{"compound": "MgMnRu4Ga2", "space_group": "No. 71", "method": "DFT-PBEsol", "theoretical band gap [eV]": 0.00}
{"compound": "ZrCoNiCu", "space_group": "No. 47", "method": "DFT-PBEsol", "theoretical band gap [eV]": 0.00}
{"compound": "CH3Cl3Sn", "space_group": "No. 62", "method": "r²SCAN+D3(BJ)", "theoretical band gap [eV]": 4.27}
{"compound": "AuHg2InS4", "space_group": "No. 8", "method": "AM05", "theoretical band gap [eV]": 0.00}
{"compound": "Ca2V3O8", "space_group": "No. 12", "system": "(001) biaxial strain, ε = +1.5%", "method": "HISS", "theoretical band gap [eV]": 3.80}
{"compound": "Sc3Au2Ga4", "space_group": "No. 12", "method": "PBEsol+D3(BJ)-ATM", "theoretical band gap [eV]": 0.00}
{"compound": "Ca2SeF2", "space_group": "P-3m1", "method": "DFT (LDA)", "theoretical band gap [eV]": 2.56}
{"compound": "AcCd2BiO6", "space_group": "No. 146", "system": "(0001) biaxial strain, ε = -2.4%", "method": "HSEsol", "theoretical band gap [eV]": 2.25}